{"formula": "4H-silicon carbide", "case": "Cr_Si, 4H polytype, charge -1, spin 3/2, on the quasi-cubic site of Si, about Cs symmetry, nucleus: C with 3 Si at 1.85 to 1.86 Å and 1 Cr at 2.02 Å, 2.02 Å from the atom with the most spin", "xc": "HSE06", "A_iso(¹³C) [MHz]": -17.2, "¹³C anisotropic hyperfine parameter b (A∥ = a + 2b) [MHz]": 0.62, "local spin population from Voronoi analysis [electrons]": -0.033, "PAW-sphere s spin population of the atom [electrons]": -0.008, "net p-electron spin within the atom's projector augmented-wave sphere [electrons]": -0.040}
{"formula": "cubic diamond (carbon)", "case": "Mg_C, charge 0, spin 1, about C3v symmetry, nucleus: C with 4 C at 1.53 to 1.55 Å, 2.3 Å from the atom with the most spin, mean of 9 alike", "xc": "DD-PBE0 on HSE06 geometries", "A_iso(¹³C) [MHz]": 12.8, "¹³C anisotropic hyperfine parameter b (A∥ = a + 2b) [MHz]": 2.48, "local spin population from Voronoi analysis [electrons]": 0.036}